Computed values

Within ωB97X-D3(BJ), gaseous AlMe(NMe2)2⁺ (doublet, cation of: bis(dimethylamido)(methyl)aluminium) is found to have a lowest integrated Hirshfeld spin density on a dimethylamido (NMe2) ligand of 0.03 and a highest Hirshfeld fragment spin population among the dimethylamido ligands of 0.94.

gaseous WO2(NMe2)2⁺ (doublet, cation of: bis(dimethylamido)dioxotungsten) was studied in ωB97X-D3(BJ), where its lowest integrated Hirshfeld spin density on a dimethylamido (NMe2) ligand equals 0.22 and its highest Hirshfeld fragment spin population among the dimethylamido ligands equals 0.85.